formula & symmetry & case & functional & remark & log₁₀ D*(Tc) (value or upper bound, 2000 K, 2% Tc vacancies, uMLIP MD) [cm²/s] \\
\hline
TiTaNbMo₂Tc₂ & Pnma & element: Tc, temperature: 2000, vacancies: 2 & PET-MAD, by classical dynamics & an upper limit & -8.10 \\